Formula, Symmetry, Case, Method, Remark, Surface energy σ [J m⁻²]
tetragonal Zr4NiZn3(1 1 0) slab, P4/mmm, 11.5 Å thick film, PBEsol, -, 1.82
tetragonal TiCoNiCu(1 1 0) slab, P4mm, 4.2 Å thick film, mBEEF, doubtful: it includes the strain energy of another functional's geometry, 1.85
tetragonal TaMo6(1 0 0) slab, I4/mmm, 7.9 Å thick film, r2SCAN+SOC, doubtful: it includes the strain energy of another functional's geometry, 3.63
pyrite LiO2(0 0 1) slab, -, 4.8 Å thick film, HISS, doubtful: it includes the strain energy of another functional's geometry, -0.48
CrMn2Ni, P4/mmm, "(110) surface, 8.2 Å film", PET-OMat-S (machine-learned potential), -, 2.03
hexagonal BaIr(11-20) slab, P63/mmc, 5.3 Å thick film, HSE06, doubtful: it includes the strain energy of another functional's geometry, 0.49
tetragonal HgZnSe2(1 1 0) slab, I-42d, 10.4 Å thick film, Stillinger-Weber (force field), -, 0.72
Nb6PtGa, I4/mmm, "(100) surface, 9.5 Å film", PBEsol, -, 2.21
tetragonal Ni2ZrGe2(1 0 0) slab, I4/mmm, 3.8 Å thick film, PBEsol, -, 1.86
monoclinic VMoO5(0 1 0) slab, Cm, 3.7 Å thick film, HSE06, doubtful: it includes the strain energy of another functional's geometry, -0.18
AuSn4, I41/a, "(110) surface, 6.6 Å film", optB86b-vdW, doubtful: it includes the strain energy of another functional's geometry, 0.56
tetragonal ScPt2In(1 1 0) slab, P4/mmm, 12.1 Å thick film, LDA, doubtful: it includes the strain energy of another functional's geometry, 1.26